Simulation summary

hafnium zirconate (HfZrO4) [Pc, #7], Co-for-Hf substitution, polar orthorhombic phase, Hf and Zr in alternate (001) planes, charge -2, spin 3/2, about C1 symmetry, nucleus: Co with 6 O at 2.08 to 2.28 Å, part of the defect and with the most spin by PBEsol on HSE06 geometries (remark: transition-metal guests' couplings missed their lab check; the orbital term is left out, and may be large) → one-third of the trace of the ⁵⁹Co hyperfine tensor -136 MHz, axial hyperfine interaction constant b for Co-59 (A∥ = a + 2b) -13.1 MHz
zirconium boride (ZrB2) [P6/mmm, #191], Nb in solid solution, rich limits set by the pure elements or spontaneous vacancies, ignoring other compounds by optB86b-vdW on r2SCAN geometries (remark: the same calculation in r2SCAN missed its lab check; may not be converged with the cell's size; this route is in doubt) → equilibrium E_a for Zr-vacancy-assisted diffusion from the ground-state site, Zr-rich 11.71 eV, equilibrium activation energy Q for diffusion via Zr vacancies in the B-rich limit, measured from its lowest-energy site 8.55 eV
activated complex of the gas-phase reaction in which SiHCl3 silylates TaI5 to yield Ta(SiCl3)I4 and HI, singlet path by ωB97X-D3(BJ) → unsigned imaginary frequency ν_i 55 cm⁻¹, additional inter-reactant Ta–Cl bond distance 3.35 Å, Mayer bond order of the additional Ta–Cl bond between the two reactants 0.12, Hirshfeld fragment charge (first reactant) 0.12 e
hydroxylated anatase TiO2(001) at a terminal OH coverage of 4.7 nm⁻², Ti atom (in C2H7O3Ti; bonded to 3 O, and to 2 O of the surface) of the adsorbed product of the step O-Ti(OMe)3* + H2O → O-Ti(OH)(OMe)2* + MeOH (earlier: Ti(OMe)4 monomer binds at O-H and loses OMe as MeOH), coverage 0.78 per nm² by PBEsol ΔSCF on r2SCAN+rVV10 geometries (remark: not checked against measurements; the real surface's full reconstruction is left out; the product may have lower forms; less sure for a transition metal in a compound) → core-level Ti 2p3/2 binding-energy shift (relative to Ti bonded to 4 O in gaseous Ti(OMe)4) 0.37 eV
substitutional F at the O site in a-InGaZnO with In:Ga:Zn = 3:2:1, at an O site originally bonded to Ga at 1.98 Å, Ga at 2.11 Å, In at 2.12 Å, In at 2.19 Å by HISS (remark: a learned potential made the glass; not checked against measurements; one site in one model) → Fermi level, counted upwards from the conduction band minimum, at which the ion takes two electrons and parts into a neutral O vacancy and a distant ion (charge +1) 0.31 eV
the gas-phase ligand exchange Ta(N(CH3)2)5 + BH3 → TaH(N(CH3)2)4 + BH2N(CH3)2 by transition-state theory with Eckart tunneling on PW6B95-D3(BJ)//ωB97X-D3(BJ) (remark: not checked against measurements; in ωB97M-V at 300 °C it's limited by collisions, so only an upper bound; overstated, as the saddle lies below the reactants) → log₁₀[k_∞(100 °C)/(cm³ molec⁻¹ s⁻¹)] -9.2, log₁₀[k_∞(200 °C)/(cm³ molec⁻¹ s⁻¹)] -9.2, log₁₀[k_∞(300 °C)/(cm³ molec⁻¹ s⁻¹)] -9.1, log₁₀[k_∞(400 °C)/(cm³ molec⁻¹ s⁻¹)] -9.1
reaction of Ru(NH2)Cl3 with NH3 to form Ru(NH2)2Cl2 and HCl in the gas phase by CCSD(T)//ωB97X-D3(BJ) (remark: the same calculation in ωB97M-V missed its lab check on transition metals' reaction enthalpies) → ΔH of reaction at 298 K 5.1 kJ mol⁻¹
germanium (Ge) [Fd-3m, #227], interstitial N at the perfect screw dislocation, Burgers vector 1/2⟨110⟩, line along ⟨110⟩, core structure: glide set, reconstructed with a double period, one defect per 16.1 Å of line by dielectric-dependent r2SCAN hybrid on r2SCAN geometries (remark: the same calculation in r2SCAN missed its lab check in Si; an electronic state is unsure) → binding energy to the dislocation in charge state -1 (positive = attractive) 1.98 eV
Si2H6* + Cl* → SiH3SiH2* + HCl* on Si-terminated NbSi2(10-12) with a Cl precoverage of 9.1 per nm², 1.53 nm² cell by harmonic transition-state theory on r2SCAN+rVV10//rev-vdW-DF2 (remark: the same calculation in rev-vdW-DF2 missed its lab check on clean surfaces' barriers; the surface itself rearranges; the layer rearranges into a lower form than its reference; the layer rearranges into a higher form than its reference, and a lower one may exist; an adsorbed state may be short-lived; the layer has a lower arrangement that the search missed; the barrier may be too high, as the path starts above the reactants' lowest state; the search may have missed a lower arrangement of the layer; may include a further rebuilding of the surface) → log10 of the reverse rate constant in s⁻¹ at 300 °C, per site at unit coverages 4.2
InGaZnO4 in non-crystalline form, reaction Ga-O + CH3OH → Ga-OCH3 + H-O of one molecule with one Ga-O bond, at one 1.84 Å bond picked for a low product, with the attacked Ga bonded to 4 O, and the leaving O to 2 Ga and 1 Zn at angles of 111° and 123° to the bond by r2SCAN+rVV10 (remark: this method missed its lab check on reaction energies; a learned potential made the glass; other bonds change too; the search is unsure in glasses with a metal) → net reaction energy E_rxn (reference: molecule in vacuum and empty glass matrix, negative values favorable) -0.08 eV
the reaction SiH2Br2* → SiHBr2* + H* on Sc/Si-terminated ScSi(010) (axes c < a < b) by harmonic transition-state theory on r2SCAN+rVV10//rev-vdW-DF2 (remark: the same calculation in rev-vdW-DF2 missed its lab check on barriers; it probably has a faster way to split; further bonds break past the saddle) → log10 of the reaction probability per gas-surface collision at 300 °C 0.0
BN [F-43m], Zn on B's site, charge +1, spin 1, about C3v symmetry, nucleus: N with 3 B at 1.52 to 1.54 Å and 1 Zn at 1.83 Å, with the most spin, mean of 3 alike by r2SCAN on HSE06 geometries → ¹⁴N quadrupole coupling constant e²qQ/h 0.36 MHz, site spin magnetisation (Voronoi-cell integration) 0.232 electrons
alpha-Al2O3 [R-3c], Be on Al's site, charge +2, spin 3/2, about C3 symmetry, nucleus: Al with 6 O at 1.83 to 2.00 Å, 1.9 Å from the atom with the most spin, mean of 3 alike by DD-PBE0 on HSE06 geometries (remark: the isotropic part lacks core polarization) → isotropic hyperfine parameter a for ²⁷Al -8.38 MHz, ²⁷Al dipolar hyperfine coupling b (A_∥ = a_iso + 2b) 0.50 MHz
ZB AlN containing 12.5% magnesium and 12.5% zirconium (cation basis), stress-free, one quasi-random Al36Mg6Zr6N48 cell by HSE06 on r2SCAN+rVV10 geometries (remark: not checked against measurements) → total energy relative to the wurtzite structure 123.3 meV per formula unit
reaction Mo(C6H6)2* → Mo(cyclo[CCHCHCHCHCH])(C6H6)* + H* on Si-terminated hexagonal MoSi2(10-11) by r2SCAN+rVV10//rev-vdW-DF2 (remark: the same calculation in rev-vdW-DF2 missed its lab check) → transition-state energy referenced to the vapor-phase reactant -0.14 eV
hydroxylated (0001) surface of hexagonal La2O3 with 10.0 OH groups per nm², surface O atom (bonded to H and 2 La, and to Hf of the adsorbate; 0.2 Å above the adsorbate-free surface's top heavy atom) beside the adsorbed product of the step O-Hf(NEtMe)3* + H2O → O-Hf(NEtMe)2(OH)* + HNEtMe (earlier: Hf(NEtMe)4 binds at O-H and loses NEtMe as HNEtMe), coverage 0.83 per nm² by HSE06 ΔSCF on r2SCAN+rVV10 geometries (remark: its lab check passed, but had no case like this; one of several forms of this termination; the surface is metastable, as it has a lower form; the product may have lower forms; a little less sure, as it converged slowly) → E_B(O 1s) (adsorbate-free surface E_vac = 0, calibrated to one experimental line) 535.08 eV